Calculated properties

- OH adsorbate layer on the Si termination of C49-TiSi₂(021) (axis convention a < c < b), slab cell with a surface area of 1.36 nm²: optB88-vdW//rev-vdW-DF2 (remark: not checked against measurements; the surface itself rearranges) average formation energy per adsorbed species at 9.6 per square nanometre, relative to H₂O and H₂ in the gas phase -1.21 eV, average formation energy per adsorbed species at 11.1 per square nanometre, relative to H₂O and H₂ in the gas phase -1.20 eV, average formation energy per adsorbed species at 17.7 per square nanometre, relative to H₂O and H₂ in the gas phase -1.16 eV
- adsorbed CH₃C on the (110) surface of molybdenum, slab cell with a surface area of 1.12 nm²: optB88-vdW//rev-vdW-DF2 average formation energy per adsorbed species at 8.9 per square nanometre, relative to CH₄ and H₂ in the gas phase 1.12 eV, average formation energy per adsorbed species at 9.8 per square nanometre, relative to CH₄ and H₂ in the gas phase 1.31 eV, average formation energy per adsorbed species at 10.7 per square nanometre, relative to CH₄ and H₂ in the gas phase 1.48 eV